Simulation summary

HZO (HfZrO$_{4}$) in Pc, defect pair of a W dopant on a Hf site and a Ga dopant on a Hf site (WHf–GaHf), polar orthorhombic phase, Hf and Zr in alternate (001) planes, charge -2, spin 3/2, about C1 symmetry, nucleus: Zr with 7 O at 2.04 to 2.25 Å, 3.43 Å from the atom with the most spin / PBEsol on HSE06 geometries (remark: hardly checked against measurements for such a metal; the isotropic part lacks core polarization) / ⁹¹Zr dipolar hyperfine term T (A∥ = a$_{iso}$ + 2T): 0.29 MHz